First-principles data

compound, system, theory, remark, "electron–dopant coupling strength (RMS matrix element × cell volume, Δk = 0.61 Å⁻¹, 1.21 eV from the CB edge) [eV Å³]"
"GaN:Hf (P63mc, [Hf] = 2.7×10²¹ cm⁻³, 6.25% of Ga sites)", "periodic neutral impurities, r2SCAN lattice of the undoped host, spin-orbit coupling neglected", HSE06 on r2SCAN geometries, not checked against measurements, 42